DFT results

We ran r2SCAN+rVV10 on the (10-10) surface of Ni2Cu7 in P-31m (3.7 Å film) and found that its surface energy is 2.32 J/m2.

We ran vdW-DF-cx on Ca<sub>4</sub>In<sub>2</sub>O(001) in No. 141 (film 6.8 angstroms in thickness) (remark: doubtful: it includes the strain energy of another functional's geometry) and found that its surface energy is 0.87 J/m2.

When KIrS<sub>2</sub>(11-20) in No. 164 (film 11.0 angstroms in thickness) is calculated with PET-MAD-S 1.6 (machine-learned potential), the surface energy is 0.94 J/m2.

When KLiCrO<sub>4</sub>(100) in No. 82 (film 11.0 angstroms in thickness) is calculated with r2SCAN+rVV10, the surface energy is 0.22 J/m2.